Ag₂LiScCl₆ (#225) (pressurized to 1.5 GPa) was studied in HSE, where its computed minimum direct energy gap equals 3.167 eV.